Calculated properties

Compound; Symmetry; Case; Theory; Remark; Result
tetragonal Sr2RuNbO6; I4/m; uniaxial strain ∥ [110]: -2%; GGA-PBE; -; magnetic moment per atom 0.1 μB/atom
rhombohedral Hg5SSe2Te2; R3m; -; GGA-PBEsol; -; lowest q = 0 optical phonon frequency ν_opt (minus sign if imaginary) 16.49 cm-1
L12 Fe3Ga; Pm-3m; spins alternating (111) planes; vdW-DF2; -; magnetic moment per atom 0.0 μB/atom
Pb2TeS; Ima2; on the lattice of Hg2TeS; TPSS; -; computed band gap 0.0 eV
Co7Ge2Si2; P3m1; +2% biaxial strain in the (10-10) plane; PET-OMat-S (machine-learned potential); -; volume 12 Å³ per atom
rhombohedral La2PbTiO6; R-3; -; GGA-PBE; -; "unit-cell edge length a 6.129 angstrom; lattice constant c 14.19 angstrom; mass per unit volume 6.786 g cm⁻³; mean nearest-neighbour (NN) spacing 2.125 angstrom; minimum distance from Pb to its nearest neighbors 2.533 angstrom; longest Pb bond length in the first coordination shell 2.533 angstrom"
monoclinic Ni3In2Bi2; C2/m; (100) biaxial strain, ε_∥ = +4.5%, ε_⊥ = 0; CHGNet 0.3.0 (machine-learned potential); -; "E_strain 33.96 meV atom⁻¹; avg. in-plane stress (+ = tension) 5.360 GPa"
trigonal SiGe; P3m1; -; GGA-PBE; -; K_0 75 GPa
orthorhombic Ga4P3As; Amm2; -; LDA; -; volume 20 Å³ per atom
orthorhombic BiSbSe3; Immm; -; r²SCAN; -; density of states within about 0.2 eV of the Fermi energy 0.421 states/eV per atom
monoclinic TaSbO5; Pm; -; MACE-MPA-0+D3(BJ) (machine-learned potential); doubtful; K_0 189 GPa
orthorhombic Pd2SiGe; Pmc2_1; -; GGA-PBE; -; enthalpy of formation -0.5 eV per atom
tetragonal TiMoCu2; P4mm; -; MACE-MPA-0 (machine-learned potential); -; lowest q = 0 optical phonon frequency ν_opt (minus sign if imaginary) 117.1 cm-1
GeSe; -; ultrathin sheet, strained -2% along both in-plane axes; GGA-PBEsol; -; "mean nearest-neighbour (NN) spacing 2.509 angstrom; thickness between the outermost atoms 2.690 angstrom; minimum distance from Se to its nearest neighbors 2.509 angstrom; longest Se bond length in the first coordination shell 2.885 angstrom"
orthorhombic AlTaO4; Pbcn; (100) plane strained biaxially by -2%; HSE06@PBE; -; computed smallest direct gap 5.476 eV
CrPbO4; Cmmm; -; GGA-PBE; -; "density of states within about 0.2 eV of the Fermi energy 0.406 states/eV per atom; spin polarisation near the Fermi level 97.09 %; largest single-site spin moment (m_max) 1.827 Bohr magnetons"
ZrGeTe4; Cmc21; -; optB88-vdW; doubtful: it includes the strain energy of another functional's geometry; enthalpy of formation -0.5 eV per atom
Zr2S3Se; -; sheet, +1.6% biaxial strain in its plane; LDA+SOC; -; E_vac − E_CBM 6.0 eV
NbMo3C2N2; P3m1; +2.4% biaxial strain in the (0001) plane; r2SCAN+D3(BJ); -; volume 11 Å³ per atom
LiBiPb2O6; P4/mmm; -; GGA-PBEsol; doubtful; density of states within about 0.2 eV of the Fermi energy 0.107 states/eV per atom
trigonal W2SeTe3; P3m1; at 4.5 gigapascals; PBE+D3(BJ); -; volume 22 Å³ per atom
triclinic Cd2SSe; P1; -; GGA-PBEsol; -; volume 26 Å³ per atom
CdCl2; -; ultrathin sheet, uniaxially strained in-plane by +1%, normal to a shortest lattice vector; GGA-PBE; -; E_vac − E_CBM 4.2 eV
CaAl2Si2-type BaMg2As2; -; -; GGA-PBE; -; enthalpy of formation -1.0 eV per atom
Cs3CoBr5; I4/mcm; -; LDA; -; "hole eff. mass (directional harmonic avg.) 5.753 m₀; largest single-site spin moment (m_max) 2.393 Bohr magnetons"
Zr4In2BO; P-3m1; -; RPBE; -; total density of states (TDOS) at E_F 0.503 states/eV per atom
SnSeTe; P3m1; -; rev-vdW-DF2; doubtful: it relaxed to a cell whose proportions differ from the given one's by over 8%; volume 29 Å³ per atom
cubic perovskite LaAlO3; -; (001) biaxial strain, ε_∥ = +1.5%, ε_⊥ = 0; GGA-PBEsol; -; "E_strain 6.989 meV atom⁻¹; avg. in-plane stress (+ = tension) 6.786 GPa"
cubic Mg4TiSiO8; F-43m; -; SCAN; -; volume 10 Å³ per atom
hexagonal WReTe4; P-6m2; at 3 gigapascals; rVV10; doubtful: the k-mesh, or the interpolation on it, may be too coarse; total density of states (TDOS) at E_F 0.678 states/eV per atom
rhombohedral Li2NbPO6; R3; -; SevenNet-0 (machine-learned potential); without LO-TO splitting; maximum zone-center phonon frequency (no LO-TO splitting) 760 cm-1
cubic AgCd; Fd-3m; -; LDA (VWN); -; "density of states within about 0.2 eV of the Fermi energy 0.251 states/eV per atom; mean Fermi velocity ⟨v_F⟩ 14.83 10⁵ m/s"